Calculated properties

a free-standing (111) film of 6 cation layers cut from monoclinic (P21/c) Hf0.5Zr0.5O2 (Hf and Zr in alternate planes, bare, doped with 2 Gd for Hf and 1 O vacancy per 49 Å² cell, dopants in the outermost cation layer) was studied in PBEsol on r²SCAN+rVV10 geometries (remark: not checked against measurements), where its solution energy relative to bixbyite Gd2O3 and monoclinic HfO2 equals -0.362 eV per Gd and its change in E_vac(dopant side) − E_vac(far side) due to doping equals -0.34 eV.